Simulation summary

| crystal | system | functional | remark | result |
|---|---|---|---|---|
| nucleophilic cleavage by F⁻ of the Si–N bond in the Si(NH<sub>2</sub>)<sub>3</sub>-NH<sub>2</sub> cluster model of Si3N4 in aqueous media | 4 added explicit waters, c(etchant) = 1 mol/L, along the associative path | LC-ωPBE-D3(BJ)/SMD//B3LYP-D4 | this method missed its lab check; the change with temperature is unreliable; ωB97M-V's Si-N barriers are far below those from measured etch rates | log10(k<sub>Eyring</sub>/s⁻¹) per bond at 80 °C with 1 mol/L etchant 2.7 |
| monoclinic zirconium dioxide | F<sub>O</sub>–F<sub>i</sub> pair, charge -1, spin 1/2, on the O site with 3 Zr at a mean 2.09 Å, about C1 symmetry, nucleus: Zr with 6 O at 2.13 to 2.30 Å and 2 F at 2.31 to 2.52 Å, with the most spin | PBEsol on HSE06 geometries | hardly checked against measurements for such a metal; much of the isotropic part may be the PAW potential's error; the isotropic part is numerically unsure by about 3 MHz; the orbital term is left out, and may be large; the isotropic part lacks core polarization | ⁹¹Zr isotropic hyperfine coupling constant 57.5 MHz |
| Si(SiH<sub>3</sub>)<sub>2</sub>(OH)-H + CH3COOOH + HF reaction in water oxidizing the Si-H bond (silicon cluster model) | 3 additional explicit water molecules, 1 M preassociated etchant, stepwise oxidation | ωB97M-V/SMD//B3LYP-D4 | this method missed its lab check | electronic energy of the post-reactive complex measured from the reactants at infinite separation -505.6 kJ/mol |
| additional F atom in a-Ti<sub>42</sub>C<sub>17</sub>N<sub>41</sub> | single supercell, lowest-energy position, d(Ti) = 2.01, 2.07, 2.26 Å | r2SCAN | a most stable site has a host atom moved to another place, and a lower one may have been missed; a learned potential made the glass | Bader charge on F -0.78 e; partial atomic volume Ω_F (rough estimate) 1.9 Å^3; largest displacement of any host atom (here Ti) 2.76 Å |
| MFM capacitor at V = 0 (film: Pca21 Hf<sub>0.5</sub>Zr<sub>0.5</sub>O<sub>2</sub> (001), both electrodes: Mo (110)) | 8 cation planes thick, ordered alloy, bcc Mo strained to fit the film, abrupt single-domain model, polarization counted from cubic fluorite, with Ru in place of the metal of the electrode's first plane at its top interface, polarized away from the top interface, planes counted from the interface that the polarization points away from | r²SCAN+rVV10 | not checked against measurements | average Bader charge of the cations in cation plane 1 2.54 e; average Bader charge of the cations in cation plane 2 2.67 e; average Bader charge of the cations in cation plane 3 2.67 e; average Bader charge of the cations in cation plane 4 2.67 e; average Bader charge of the cations in cation plane 5 2.67 e; average Bader charge of the cations in cation plane 6 2.67 e |
| bare NiSi(010), in the setting Pnma, whose b is the shortest axis | surface Ni atom (bonded to H and 4 Si, and to Si of the adsorbate; 0.2 Å above the adsorbate-free surface's top heavy atom) beside intact adsorbed SiH2(NEt2)2, coverage 0.44 per nm² | r²SCAN ΔSCF on r²SCAN+rVV10 geometries | its lab check passed, but had no case like this; the thin slab distorts; the surface is metastable, as it has a lower form | E<sub>B</sub>(Ni 2p3/2) − E<sub>B</sub>(substrate Ni 2p3/2) 0.01 eV; initial-state Ni 2p3/2 chemical shift referenced to the substrate signal -0.10 eV; screening component of the substrate-referenced nickel 2p3/2 binding-energy shift 0.11 eV |
| amorphous InGaZnO<sub>4</sub> surface at a coverage of 6.9 OH per nm² | surface O atom (bonded to Ga and In, and to Hf of the adsorbate; 0.4 Å below the adsorbate-free surface's top heavy atom) beside the adsorbed product of the step O-H* + O-Hf(NEtMe)3* → (O)2Hf(NEtMe)2* + HNEtMe (earlier: Hf(NEtMe)4 binds at O-H and loses NEtMe as HNEtMe), at a coverage of 0.86/nm² | r²SCAN on r²SCAN+rVV10 geometries | one small patch, and a learned potential made the glass; the surface is metastable, as it has a lower form; the product may have lower forms | net Bader charge of the oxygen atom in the ground state -1.28 e; final-state Bader charge of O, including the core-hole charge -0.78 e |
| α-quartz SiO<sub>2</sub>(0001) with 9.7 F per nm², after adsorption of 2.8 HF per nm² | 1.44 nm² supercell | r²SCAN+rVV10 | a rebuilt layer, which a real surface needn't reach; from a provisional projection | average Si-O back-bond ICOHP before surface modification (bonds that stay intact, surface Si that receives 1 added F) -9.14 eV; mean ICOHP of remaining silicon–oxygen back bonds after the modification at surface Si attached to 1 added F -9.23 eV |
| hydroxylated m-HfO<sub>2</sub>(-111) surface (OH coverage: 2.3 nm⁻² terminal, 2.3 nm⁻² bridging) | band of the antisymmetric Hf-O stretch of O bonded to two Hf (one mode per cell) at the reacting site after the step O-H* + Hf(OMe)4 → O-Hf(OMe)3* + MeOH, 1.3 nm² surface cell | PBEsol | the product may have lower forms | avg. bond length (stretching bonds) 1.932 Å |
| F on N's site with added H near the interface of SiO2 on the polar faces of GaN | 3.2 Å into the GaN from interface 1, the Ga face, (0001), of GaN against SiO2 | HSE06 | one site in one model; not checked against measurements | dissociation energy to interstitial H 4.8 Å inside the GaN, Fermi level at the middle of the GaN band gap 0.25 eV; binding energy of H (positive for bound) referenced to the H interstitial 4.8 Å deep in GaN, E<sub>F</sub> at the conduction-band minimum of GaN 1.32 eV |
| a single Sb adatom at an A step (with a square microfacet) of Rh(111) | - | PBEsol | - | step attachment energy at the ascending step edge, relative to the terrace (negative if bound to the step) -1.050 eV |
| amorphous oxide of In and Zn in the atomic ratio 5:1 | O atom (bonded to 4 In; 3.70 Å from the defect) at an O vacancy (charge +2; the missing O was bonded to 3 In; nearest metals In at 2.2 Å, In at 2.4 Å, In at 2.7 Å, Zn at 2.9 Å and In at 3.4 Å) | HSE06 on r²SCAN geometries | such values missed their lab check; a learned potential made the glass | oxygen-17 quadrupolar coupling C_Q 1.59 MHz |